Within r²SCAN+rVV10, Cd$_{3}$(AsO$_{4}$)$_{2}$ in P2$_{1}$/c, no. 14 is found to have a bulk modulus of 83 GPa.

AgAsSe in Pnma, no. 62 was studied in DFT (r2SCAN), where its bulk modulus equals 48 GPa.

B3 BeTe was studied in DFT (r2SCAN), where its bulk modulus equals 59 GPa. Experimentally, BeTe (F-43m) has a bulk modulus of 66.8 GPa.

Within DFT (r2SCAN), Ni$_{8}$Ge$_{2}$B$_{3}$ in Pmmn, no. 59 is found to have a bulk modulus of 217 GPa.

MgIn2N2 in R-3m was studied in DFT (r2SCAN), where its bulk modulus equals 115 GPa.

MgPdIn$_{4}$ in I4/mcm, no. 140 was studied in DFT (r2SCAN), where its bulk modulus equals 64 GPa.

Within DFT (r2SCAN), TbFe4B in P6/mmm is found to have a bulk modulus of 151 GPa.

Within DFT (r2SCAN), KGdS$_{2}$ in R$\bar{3}$m, no. 166 is found to have a bulk modulus of 46 GPa.

Pr2BiO2 in I4/mmm was studied in DFT (r2SCAN), where its bulk modulus equals 67 GPa.

Ca2Ga4Si5O18 in Cccm was studied in DFT (r2SCAN), where its bulk modulus equals 117 GPa.

Within DFT (r2SCAN), HfNb$_{5}$C$_{4}$ in C2/m, no. 12 is found to have a bulk modulus of 234 GPa.

Ga$_{4}$GeSb$_{2}$Te in I$\bar{4}$2m, no. 121 was studied in DFT (r2SCAN), where its bulk modulus equals 53 GPa.

Within DFT (r2SCAN), HfAg$_{3}$ in Pmmn, no. 59 is found to have a bulk modulus of 127 GPa.

Within DFT (r2SCAN), KTb2CuTe4 in Cmcm is found to have a bulk modulus of 38 GPa.

Within DFT (r2SCAN), Ni3Mo2O8(TeO3) in C2/m is found to have a bulk modulus of 108 GPa.

Ce6NbO12 in R-3 was studied in DFT (r2SCAN), where its bulk modulus equals 146 GPa.